Simulation summary

When a freestanding 0.22 nm thick membrane with (110) surface orientation, made of Os2Al3 (I4/mmm) (conduction along [1-10] at 300 K, thickness of 1 atomic plane) is calculated with RPBE on rescaled r²SCAN geometries (remark: not checked against measurements), the Sharvin conductance per unit width with E_F shifted by -0.2 eV is 3.31 G₀/nm, the Sharvin conductance per unit width with E_F shifted by -0.1 eV is 3.36 G₀/nm, the Sharvin conductance per unit width with E_F shifted by +0.1 eV is 3.17 G₀/nm and the Sharvin conductance per unit width with E_F shifted by +0.2 eV is 2.85 G₀/nm.
When Ta replacing Hf complexed with Ba replacing Hf in baddeleyite-type HfO2 (net spin moment: 1 μB for charge +2, 0 μB for charge +1) is calculated with DFT-r2SCAN (remark: one charge would lose its carrier to a band), the mass-weighted lattice relaxation ΔQ between the +2 and +1 charge states is 3.08 amu^½ Å and the ΔR_max between charge states +2 and +1 is 0.17 Å.
When Ni replacing In in ordered In0.5Al0.5P (P-4m2) (under the most favourable growth conditions for the dopant, Δμ_Ni = -0.66 eV and Δμ_In = -0.45 eV relative to the elemental phases) is calculated with r²SCAN with HSE06 band edges (remark: not checked against measurements), the formation energy at the VBM for charge state 0 is 1.94 eV, the formation energy at the VBM for charge state -1 is 2.71 eV, the formation energy at the VBM for charge state -2 is 4.57 eV and the midgap formation energy is 1.57 eV.
We ran r²SCAN ΔSCF on r²SCAN+rVV10 geometries on a surface O atom (bonded to 2 Al, and to Cu of the adsorbate; accepting an H bond from O; 0.1 Å below the adsorbate-free surface's top heavy atom) beside the adsorbed product of the step O-H* + [Cu(iPr-amd)]2 → O-Cu2(iPr-amd)* + HiPr-amd (iPr-amd = N,N'-diisopropylacetamidinato) on hydroxylated α-Al2O3(0001) surface with 15.3 bridging OH groups per nm² (coverage = 0.73/nm2) (remark: its lab check passed, but had no case like this; the product may have lower forms) and found that its BE(O 1s) relative to E_vac of the surface prior to adsorption (single-line experimental calibration) is 533.40 eV, its O 1s relative binding energy (substrate line set to zero) is -0.84 eV, its ΔBE_initial(O 1s) vs. substrate peak is -0.65 eV and its core-hole screening contribution to the O 1s BE shift relative to the substrate signal is -0.19 eV.
We ran ωB97X-D3(BJ) on the transition state of the gas-phase insertion VOCl3 + SiCl2 → VO(SiCl3)Cl2 (singlet path) and found that its d(V–Cl) of the breaking bond is 2.16 Å, its Mayer bond order for the V-Cl bond being cleaved is 1.01, its bond-forming V···Si distance is 3.26 Å, its Mayer's bond order for the nascent vanadium-silicon bond is 0.16, its bond-forming Si···Cl distance is 2.95 Å and its Mayer's bond order for the nascent silicon-chlorine bond is 0.13.
When Ti on Ga's site next to interstitial H in β-Ga2O3 (C2/m) (on the Ga site with 6 O neighbours at a mean 2.00 Å, net spin 0 μB at charge +2 and 1 μB at charge +1, in a metastable form at charge +1) is calculated with DFT-r2SCAN (remark: the pair isn't bound at some charges; the host also self-traps holes; such barriers missed their lab check, and real ones can be far lower), the ΔE_b for hole capture, q = +1 (classical, from potential energy curves along the configuration coordinate) is 0.81 eV.
We ran DFT-r2SCAN on the 11 O atoms (those within 4 Å of the defect) at an O vacancy holding one H (charge +1; as H on metal; the missing O was bonded to 4 Zn; nearest metals Zn at 1.9 Å, Zn at 2.0 Å, Zn at 2.2 Å, Zn at 2.3 Å and Zn at 2.7 Å) in amorphous In-Zn oxide (In:Zn = 1:5) (remark: not checked against measurements; a learned potential made the glass; without the cell's charged background, about 0.2 eV higher per unit of positive charge) and found that its average defect-induced change in the initial-state O 1s binding energy of the same atoms is 0.13 eV.
When a single Co adatom on Cu(111) with Zr in a quarter of its top layer is calculated with r²SCAN+rVV10 (remark: the adatom is metastable, as it's lower once it enters or rearranges the surface; functionals disagree on its spin; the added element's arrangement is assumed), the nearest-neighbor Cu distance at the lowest-energy site is 2.40 Å, the height above the topmost atom of the clean surface at the most stable adsorption site is 1.18 Å, the Bader charge q in the most favorable site is -0.33 e and the abs(m_s) of the adatom from Hirshfeld partitioning, lowest-energy adsorption site is 2.04 μB.
We ran r²SCAN+rVV10 on Y/W co-substituted Pca2₁ HfO2 (Y on 6.25% of cation sites, W on 3.12% of cation sites) (0 GPa, Hf29Y2WO64 quasirandom supercell, single configuration) and found that its mean Bader charge on Y atoms is 2.25 e, its mean Bader charge on Hf atoms is 2.73 e, its mean Bader charge on W atoms is 3.14 e and its mean Bader charge on O atoms is -1.36 e.
When Pd replacing Mo in Mo2C (Pbcn) is calculated with DFT-r2SCAN (remark: not checked against measurements), the defect formation energy of dissolved Pd, chemical potentials fixed by bulk Pd and bulk Mo is 1.50 eV.
When the recoil ejection of Cl from the surface of initially bare monoclinic ZrO2(-111), then modified (O replaced by 2 Cl: 0.8 per nm²) (kick along the outward normal to the Cl atom, which has 2 Cl-Zr bonds to the surface and lies 0.16 Å below the highest atom, 1.33 nm² cell at 0 K) is calculated with DFT-r2SCAN, the ⟨d(Cl-Zr)⟩ to the surface before the kick is 2.64 Å, the net Bader charge of the kicked chlorine atom prior to recoil is -0.71 e and the average QTAIM charge of the Zr atoms directly bonded to it before the impulse is 2.62 e.
When the transition state of the gas-phase protolysis Al(CH3CH(CH3)O)(CH3)2 + PH3 → Al(CH3)2(PH2) + CH3CH(CH3)OH (via the spin-singlet route) is calculated with ωB97X-D3(BJ), the bond-forming H···O distance is 1.27 Å and the Mayer's bond order for the nascent hydrogen-oxygen bond is 0.36.
When the reaction BH3(g) + Cl* → BH2* + HCl(g) (exchange with a surface group; the two bonds swap partners) at a surface Ge atom on Cl-covered Ge(001)-2×1 (2.56 nm² cell) is calculated with rev-vdW-DF2//r²SCAN+rVV10 (remark: not checked against measurements), the E_ads before reaction (negative = bound) is -0.45 eV and the E_rxn (separated products vs. separated reactants) is 0.10 eV.
When Ir replacing Zn in ZnO is calculated with r²SCAN with HSE06 band edges (remark: such peaks were too low in GaN), the emission peak energy for radiative hole capture in charge state +1 is 0.68 eV.
When an O atom (bonded to 4 Hf at 2.11 to 2.33 Å; 1.9 Å into the amorphous HfO2 from the SiO2/HfO2 interface nearest the channel's upper face) in a stack of HfO2/SiO2 on Si0.5Ge0.5(001) strained to Si is calculated with HSE06 ΔSCF (remark: atoms' shifts narrowly missed their lab check; one small model of the interface; the alloy is an ordered stand-in; includes this model's interface dipole), the O 1s core-level shift relative to the mean binding energy inside the amorphous SiO2 on the channel's top face is -1.19 eV.
We ran r²SCAN+rVV10 on the reaction OH* + CF3COOH → O2CCF3* + H2O (surface group's replacement) on anatase TiO2(001) with a terminal hydroxyl coverage of 4.7 OH/nm² (periodic surface cell, 1.28 nm²) (remark: not checked against measurements; a higher saddle may lie on the way; the saddle covers only a later part of the step; the saddle covers only part of the step) and found that its reverse reaction barrier relative to the adsorbed product state is 0.03 eV.